Simulation summary

Q: What does PET-OMAD-S (machine-learned potential) give for PbC3 (P-4m2)?
A: The heat of formation is 1.63 eV atom⁻¹.

Task: estimate the DFT-PBE result for V2Se5 (Cmmm).
Answer: heat of formation -0.29 eV atom⁻¹

Q: What does DFT-PBE give for Lu4Ni13C4 (Cmmm)?
A: The heat of formation is -0.36 eV atom⁻¹.

Q: What does vdW-DF give for V2WTa (Fm-3m)?
A: The heat of formation is -0.02 eV atom⁻¹.

In the lab, AlCu (C2/m) shows a formation enthalpy of -0.212 eV/atom (298 K).
Task: estimate the PBE+D3 result for η2-AlCu (C2/m) (C2/m starting geometry) (remark: doubtful: it includes the strain energy of another functional's geometry).
Answer: heat of formation -0.22 eV atom⁻¹

Task: estimate the DFT-PBEsol result for Mg4CdO5 (I4/mmm).
Answer: heat of formation -2.36 eV atom⁻¹

Task: estimate the DFT (LDA) result for CdIn2Te4 (P1) (remark: doubtful: it includes the strain energy of another functional's geometry).
Answer: heat of formation -0.27 eV atom⁻¹

Q: What does DFT-PBEsol give for B2 WMo (P4/mmm starting geometry)?
A: The heat of formation is -0.01 eV atom⁻¹.

Q: What does DFT-PBEsol give for LaScAl2O6 (Imm2)?
A: The heat of formation is -3.37 eV atom⁻¹.

Q: What does DFT-PBEsol give for GeSi4C5 (P3m1)?
A: The heat of formation is -0.13 eV atom⁻¹.

Q: What does PET-OMat-S (machine-learned potential) give for CoNi3Ge2Si2 (Pm)?
A: The heat of formation is -0.39 eV atom⁻¹.

Q: What does DFT-PBEsol give for Au4N3Cl3 (C2) (remark: doubtful)?
A: The heat of formation is 0.65 eV atom⁻¹.

Q: What does MACE-MPA-0 (machine-learned potential) give for AgRhPtBi (F-43m)?
A: The heat of formation is 0.03 eV atom⁻¹.

Task: estimate the SevenNet-0 (machine-learned potential) result for TaNbN2 (P-3m1).
Answer: heat of formation -0.94 eV atom⁻¹

Q: What does SCAN give for CaSnZr2O6 (P4/mmm) (remark: doubtful: it includes the strain energy of another functional's geometry)?
A: The heat of formation is -3.01 eV atom⁻¹.

Q: What does DFT-r2SCAN give for SnSi2CGe2 (Imm2)?
A: The heat of formation is 0.17 eV atom⁻¹.